Simulation summary

surface-hydroxylated m-HfO$_2$($\bar{1}$11) (2.3 OH_t and 2.3 OH_br per nm²), surface Hf atom (bonded to 6 O, and to N of the adsorbate; 1.7 Å below the adsorbate-free surface's top heavy atom; one of 2 alike) beside the adsorbed product of the step O-Hf(NMe2)3* → O-Hf(NMe2)(NMeCH2)* + HNMe2 (earlier: Hf(NMe2)4 binds at O-H and loses NMe2 as HNMe2), coverage 0.76 × 10¹⁴ cm⁻² by HSE06 ΔSCF on r²SCAN+rVV10 geometries (remark: its lab check passed, but had no case like this; the product may have lower forms; less sure for a transition metal in a compound) → core-level Hf 4f7/2 binding-energy shift (relative to the substrate's own line) -0.10 eV